First-principles data

When bixbyite-type In2O3(111) with 10.1 HBr per nm² adsorbed on the clean surface (surface unit cell of 1.78 nm²) is calculated with r2SCAN+rVV10 (remark: a rebuilt layer, which a real surface needn't reach; from a provisional projection), the back-bond strength as mean ICOHP before modification, O–In bonds that stay intact at surface O bonding to 1 added H is -3.97 eV and the mean ICOHP of remaining oxygen–indium back bonds after the modification at surface O attached to 1 added H is -3.20 eV.